Simulation summary

1. ZrMoAl6 in P4/mmm, (113) surface: r2SCAN surface energy 1.72 J/m²